{"formula": "CdSbP", "sg": "C2", "case": "temperature: 600, bands: hse06, carriers: electrons, doping: 19", "xc": "AMSET without the carriers' screening of phonons (r2SCAN's bands fitted to HSE06's, with spin-orbit coupling)", "electron POP scattering rate at 600 K (undoped crystal) [per ps]": 48.2, "n-type Seebeck coefficient S (10¹⁹ cm⁻³, 600 K, AMSET) [μV/K]": -263}
{"formula": "silicon ditelluride (SiTe₂)", "sg": "C2/c", "case": "temperature: 600, bands: hse06, carriers: electrons, doping: 19", "xc": "AMSET without the carriers' screening of phonons (r2SCAN's bands fitted to HSE06's, with spin-orbit coupling)", "electron POP scattering rate at 600 K (undoped crystal) [per ps]": 57.7, "n-type Seebeck coefficient S (10¹⁹ cm⁻³, 600 K, AMSET) [μV/K]": -297}
{"formula": "antimony(III) telluride (Sb₂Te₃)", "sg": "Pnma", "case": "temperature: 600, bands: hse06, carriers: electrons, doping: 19", "xc": "AMSET without the carriers' screening of phonons (r2SCAN's bands fitted to HSE06's, with spin-orbit coupling)", "electron POP scattering rate at 600 K (undoped crystal) [per ps]": 103.5, "n-type Seebeck coefficient S (10¹⁹ cm⁻³, 600 K, AMSET) [μV/K]": -385}
{"formula": "stannite Cu2CdSiTe4", "sg": "I-42m", "case": "temperature: 600, carriers: electrons, doping: 19", "xc": "r2SCAN", "electron POP scattering rate at 600 K (undoped crystal) [per ps]": 31.0, "electron deformation potential [eV]": 4.5, "AMSET input high-frequency relative permittivity": 10.8}
{"formula": "InSiTe₃", "sg": "R3̄", "case": "temperature: 600, bands: hse06, carriers: electrons, doping: 19", "xc": "AMSET without the carriers' screening of phonons (r2SCAN's bands fitted to HSE06's, with spin-orbit coupling)", "electron POP scattering rate at 600 K (undoped crystal) [per ps]": 118.4, "n-type Seebeck coefficient S (10¹⁹ cm⁻³, 600 K, AMSET) [μV/K]": -424}
{"formula": "Bi2OSe2", "sg": "C2/m", "case": "temperature: 600, bands: hse06, carriers: electrons, doping: 19", "xc": "AMSET without the carriers' screening of phonons (r2SCAN's bands fitted to HSE06's, without spin-orbit coupling)", "electron POP scattering rate at 600 K (undoped crystal) [per ps]": 187.9, "n-type Seebeck coefficient S (10¹⁹ cm⁻³, 600 K, AMSET) [μV/K]": -352}